Simulation summary

[r²SCAN] a-InGaZnO4 cooled at a rate of 270 × 10¹² K/s, In atom (bonded to 4 O and 1 H; to 5 O without the defect; 2.19 Å from the defect) at an O vacancy holding two H (charge +2; as one H on metal and a hydroxyl; the missing O was bonded to 2 In, 1 Ga and 1 Zn; nearest metals Ga at 1.7 Å, Zn at 2.2 Å, In at 2.3 Å, In at 2.3 Å and In at 3.7 Å) (remark: such values missed their lab check, which had only other elements; a learned potential made the glass; the sign means little, as η is near 1): ¹¹⁵In quadrupolar coupling constant C_Q = -100 MHz, quadrupole asymmetry parameter η = 0.97